Simulation summary

Sc2InAl3Mg3O12 (Cm) (+0.5% biaxial strain in the (001) plane) was studied in DFT (r2SCAN), where its volume equals 11.0 Å³/atom.
Within rSCAN, CrTe2 (Pa-3) (remark: doubtful: it includes the strain energy of another functional's geometry) is found to have a formation energy of -0.28 eV/atom.
SnMn3N (P-4m2) was studied in DFT (PBE), where its net magnetic moment equals 0.00 μB/atom. In the lab, SnMn3N (perovskite, Pm-3m) shows a saturation moment per atom of 0.396 μB (ferromagnetic, per Mn atom).
Within DFT (PBE), PbSbS2Br (C2/m) (+2% uniaxial strain along [100]) is found to have a calculated smallest direct gap of 1.435 eV.
Ti3MoSi2C6 (C2) (+2% biaxial strain in the (001) plane) was studied in SevenNet-0 (machine-learned potential), where its volume equals 12.3 Å³/atom.
RbCsF2 (P4/mmm) was studied in DFT (PBEsol), where its mean electron effective mass equals 0.44 m_e.
Within DFT (r2SCAN), CrSO3F (Pnma) is found to have a net magnetic moment of 0.00 μB/atom.
Within PET-OMAD-S (machine-learned potential), trisilver arsenide (Ag3As) (P6_3/mmc) is found to have a bulk modulus of 90 GPa.